{"compound": "adsorbate-free Rh(111)", "system": "surface Rh atom (bonded to 9 Rh, and to C and Hf of the adsorbate; 0.3 Å above the adsorbate-free surface's top heavy atom) beside intact adsorbed HfCp(NMe2)3, surface coverage 1.01 nm⁻²", "method": "r2SCAN on r2SCAN+rVV10 geometries", "remark": "partly dissociated, with a bond stretched by over 18%", "Bader charge of Rh (ground state) [e]": -0.16, "Bader charge of Rh (with the core hole, counting its charge) [e]": -0.23}
{"compound": "C1 Ti1", "space_group": "No. 225", "system": "interstitial rhodium diffusion", "method": "DFT (r2SCAN)", "Bader charge of Rh (in the lowest state) [e]": -0.60, "magnetic moment of Rh (in the lowest state) [μB]": 0, "relaxation volume (in the lowest state) [Å³]": 20.1, "shortest Rh-C distance (in the lowest state) [Å]": 2.04, "shortest Rh-Ti distance (in the lowest state) [Å]": 2.28}
{"compound": "Si1 Ti1", "space_group": "No. 62", "system": "rhodium at the silicon position (RhSi)", "method": "DFT (r2SCAN)", "Bader charge of Rh [e]": -1.80, "magnetic moment of Rh [μB]": 0, "relaxation volume [Å³]": 5.3, "shortest Rh-Si distance [Å]": 2.38, "shortest Rh-Ti distance [Å]": 2.55}